Computed values

near-interface N dangling-bond defect (N bonded to two Si) with additional H in Si3N4/Si(001), a-Si3N4 side of interface 2, d = 4.1 Å | DFT-HSE06 (remark: one site in one model; a lower structure may be missing; not checked against measurements) | binding energy (positive if bound) relative to interstitial H 4.3 Å into the amorphous Si3N4 (Fermi level at the VBM of Si): 1.56 eV | binding energy (positive if bound) relative to interstitial H 4.3 Å into the amorphous Si3N4 (Fermi level at mid-gap of Si): 1.56 eV | binding energy (positive if bound) relative to interstitial H 4.3 Å into the amorphous Si3N4 (Fermi level at the CBM of Si): 1.39 eV